compound, space group, system, method, calculated smallest direct gap [eV]
ordered Ga0.875Al0.125N, Cm, -1.5% uniaxial strain parallel to [010], DFT-PBE, 1.951
antifluorite sodium selenide, -, (110) plane strained biaxially by +1%, GW (G0W0 from PBE), 3.462